Simulation summary

We ran hybrid DFT (HSE06) on Ge on C's site in 4H-SiC [P63mc] (4H polytype, hexagonal (h) C site, charge +2, 2 unpaired electrons) (remark: its small supercell probably lowers the symmetry; rough, as its electronic state depends on the k-points; the force constants are rough) and found that its on-site force constant of Ge (softest direction) is 13.2 eV/Å², its on-site force constant of Ge (intermediate direction) is 16.5 eV/Å² and its on-site force constant of Ge (stiffest direction) is 27.7 eV/Å².